In<sub>2</sub>Pd<sub>5</sub>Sc (I4/mmm, no. 139), In<sub>Sc</sub>[0] center, calculated in a cell of 32 atoms | rMS-RPBEl | density of states within about 0.4 eV of the Fermi level 0.334 states/eV per atom
As<sub>6</sub>OsRu<sub>8</sub> (R-3, no. 148) | DFT-HSE06 | calculated band gap 0.0 eV
Al<sub>4</sub>GePt<sub>3</sub>Sr<sub>2</sub> (P-4m2, no. 115), Ga<sub>Ge</sub> center, substituted fraction x = 1/4 | r2SCAN+SOC | density of states within about 0.4 eV of the Fermi level 0.449 states/eV per atom
ordered Ba<sub>0.2</sub>Sr<sub>0.8</sub>O(010) (C2/m, no. 12), 3.7 Å slab | DFT-HSE06 | calculated band gap 2.9 eV
InLa<sub>3</sub>O<sub>6</sub> (Cmc2<sub>1</sub>, no. 36), Pb<sub>In</sub> center, substituted fraction x = 1/4 | vdW-DF-cx (remark: doubtful: it includes the strain energy of another functional's geometry) | substitution energy 1.9 eV
Y4S3O4 (Amm2), neutral Y vacancy (site 2 of 3), 33-atom cell | DFT-HSE06 | calculated widest gap near the Fermi level 1.520 eV | calculated gap between filled and empty levels 0.582 eV | net spin moment of the cell 1 μB | largest spin moment on one atom 0.175 μB
Ag<sub>2</sub>Al<sub>2</sub>La (Cmme, no. 67), Au<sub>Ag</sub> center (4-fold site), substituted fraction x = 1/12 | PET-OMAD-S (machine-learned potential) | substitution energy -0.9 eV
PtSSe, sheet | DFT-r2SCAN | lattice constant a 3.615 Å | lattice constant b 18.78 Å | height between the outermost atoms 2.840 Å
GeNi<sub>2</sub>Zn<sub>2</sub> (P-3m1, no. 164) | DFT-PBEsol | formation energy -0.3 eV/atom
AcYTl2Se4 (P2/m) | DFT-r2SCAN | lattice constant a 7.584 Å | lattice constant b 4.367 Å | lattice constant c 8.107 Å
Au<sub>4</sub>Ga<sub>3</sub>Sb<sub>3</sub> (P3m1, no. 156), Ag<sub>Au</sub> center (site 3 of 4), substituted fraction x = 1/12 | DFT-PBEsol | density of states within about 0.4 eV of the Fermi level 0.362 states/eV per atom
GePd<sub>5</sub>(110) (C2/m, no. 12), 13.3 Å slab | SOGGA | work function 5.0 eV